Computed values

| Crystal | Symmetry | Case | Theory | Remark | Result |
|---|---|---|---|---|---|
| In₂AlP₂As | #156 | Si-for-As substitution, site fraction 1/4 | r²SCAN | - | substitution energy E_sub 1.67 eV |
| Al₂GaAs₃ | #119 | - | PBE | - | average volume per atom 23.6 Å^3/atom |
| NbWTi₂O₈ | #6 | neutral O vacancy (site 4 of 8), 24-atom supercell, referenced to the pure elements | PBEsol | doubtful: it includes the strain energy of another functional's geometry | formation enthalpy 5.79 eV |
| rock-salt BaS | Fm-3m | (110) surface, 20.2 Å film | PBEsol | - | surface energy σ 0.72 J/m2 |
| Nb₃CN₂ | #155 | neutral antisite C on the N sublattice, 24-atom supercell, referenced to the pure elements | PET-OMat-S (machine-learned potential) | - | formation enthalpy 1.98 eV |
| La₂NP | #166 | +1% in-plane biaxial strain, (0001)-oriented (pseudocubic {111}) | PBE | doubtful | DOS near EF (about ±0.4 eV) 0.151 states/eV per atom |
| PtPdSi₂ | #11 | - | r²SCAN | - | DOS near EF (about ±0.2 eV) 0.232 states/eV per atom |
| Pb7S6Se | C2/m | (110) surface, 8.3 Å film | r2SCAN+rVV10 | - | computed bandgap 1.36 eV |
| GaScAl₂O₆ | #14 | - | MACE-MPA-0 (machine-learned potential) | - | formation energy -2.82 eV per atom |
| ScIn₂AlO₆ | #146 | Ge-for-In substitution (site 1 of 2), 12.5% Ge-doped | PBEsol | - | computed max. energy gap near EF 2.232 eV; computed highest occupied to lowest unoccupied eigenvalue gap 0.000 eV |
| GaAlBAs₃ | #156 | - | HSE06@PBE | - | computed bandgap 1.00 eV |
| SnSeS | #10 | - | r2SCAN+rVV10 | - | alloy formation enthalpy from the P-3m1 parent compounds SnS₂ and SnSe₂ 6.915 meV/atom |
| In2ClBr | Amm2 | sheet, 2 layers | rev-vdW-DF2 | - | mean nearest-neighbour (NN) spacing 2.941 angstrom; thickness between the outermost atoms 9.620 angstrom; mean interlayer d-spacing 6.135 angstrom |
| ordered ZnS₀.₅Se₀.₅ | #156 | (11-20) surface, 3.9-Å-thick slab | HSE06 | - | electron affinity χ 2.88 eV |
| Co₃Ni₂Si₁₀ | #2 | Au-for-Ni substitution, site fraction 1/4 | PBEsol | doubtful: it includes the strain energy of another functional's geometry | substitution energy E_sub 2.20 eV |
| Nb₃B₂ | #127 | (100) surface, 6.2-Å-thick slab | PBE | - | DOS near EF (about ±0.2 eV) 0.828 states/eV per atom |
| ordered YInSc₂Al₀.₅Ga₁.₅N₆ | #5 | - | PBE | - | direction-averaged hole mass mh (harmonic mean) 0.479 mₑ; alloy formation enthalpy from the C2 parent compounds YInSc₂Al₂N₆ and YInSc₂Ga₂N₆ -3.053 meV/atom |
| ordered Ge₀.₅Si₀.₅O₂ | #20 | neutral O vacancy (site 1 of 2), 24-atom supercell, referenced to the pure elements | PBEsol | - | formation enthalpy 3.83 eV |
| β-Si₃N₄ | - | C-for-N substitution (site 2 of 2), 12.5% C-doped | HSE06 | doubtful | total spin moment per cell 0.200 μB; maximum site-projected spin moment 0.091 μB |
| Pt2In3Ga | P-4m2 | neutral In vacancy (site 2 of 3), 24-atom cell | PBE | - | mean outward NN displacement Δr around the defect 0.067 angstrom; largest displacement of a host atom 0.127 angstrom |
| ordered Ga₁.₅Al₀.₅O₃ | #146 | Zn-for-Ga substitution (site 1 of 3), site fraction 1/12 | r2SCAN+D3(BJ) | - | total spin moment per cell 1 μB; maximum site-projected spin moment 0.134 μB |
| Al₅GaNP₂As₃ | #8 | neutral antisite P on the As sublattice (site 2 of 3), simulation box of 36 atoms | HSE06@PBE | - | computed max. energy gap near EF 0.740 eV; computed highest occupied to lowest unoccupied eigenvalue gap 0.740 eV |
| HfZr₂Se₆ | #148 | 2D form, 2 monolayers | PET-MAD-S 1.6+D3(BJ) (machine-learned potential) | - | energy of cleavage 0.34 J/m2 |
| ordered Hf₀.₅Zr₀.₅TaS₄ | #10 | - | PBE+D3(BJ) | - | DOS near EF (about ±0.4 eV) 0.350 states/eV per atom |